DFT results

Q: What does derived from HSE06, and from the study of doping limits (r2SCAN, against HSE06's band edges) give for Sm2ZnNiO6 (space group P21/c)?
A: The span between the two doping limits is 1.22 eV.

Q: What does derived from HSE06, and from the study of doping limits (r2SCAN+rVV10, against HSE06's band edges) give for Cd2Al6Te11 (cadmium aluminum telluride) (space group No. 5)?
A: The span between the two doping limits is 0.79 eV.

Q: What does derived from HSE06, and from the study of doping limits (r2SCAN, against HSE06's band edges) give for Sr2SnO3 (space group P21/c)?
A: The span between the two doping limits is 1.50 eV.

Q: What does derived from HSE06, and from the study of doping limits (r2SCAN+rVV10, against HSE06's band edges) give for Zn2SiSe4 (space group No. 82)?
A: The span between the two doping limits is 1.72 eV.

Task: estimate the derived from HSE06, and from the study of doping limits (r2SCAN, against HSE06's band edges) result for NaCdInI4 (sodium cadmium indium iodide) (space group No. 62).
Answer: span between the two doping limits 0.54 eV

Q: What does derived from HSE06, and from the study of doping limits (r2SCAN, against HSE06's band edges) give for LiSiSe2 (space group No. 2)?
A: The span between the two doping limits is 1.09 eV.

Q: What does derived from HSE06, and from the study of doping limits (r2SCAN+rVV10, against HSE06's band edges) give for NaMg2InTe4 (sodium magnesium indium telluride) (space group No. 31)?
A: The span between the two doping limits is 0.86 eV.

Q: What does derived from HSE06, and from the study of doping limits (r2SCAN, against HSE06's band edges) give for Ag2ZnSiO4 (space group No. 7)?
A: The span between the two doping limits is 1.23 eV.

Task: estimate the derived from HSE06, and from the study of doping limits (r2SCAN+rVV10, against HSE06's band edges) result for HgIn4As4Se (space group No. 160).
Answer: span between the two doping limits 0.23 eV

Task: estimate the derived from HSE06, and from the study of doping limits (r2SCAN, against HSE06's band edges) result for Sm4Cd2PdPtO12 (space group No. 14).
Answer: span between the two doping limits 1.09 eV

Task: estimate the derived from HSE06, and from the study of doping limits (r2SCAN+rVV10, against HSE06's band edges) result for LiTlMg2Zn4S8 (space group No. 81).
Answer: span between the two doping limits 0.70 eV

Task: estimate the derived from HSE06, and from the study of doping limits (r2SCAN+rVV10, against HSE06's band edges) result for LiCu4Mg9BeAl5Te20 (space group No. 1).
Answer: span between the two doping limits 0.66 eV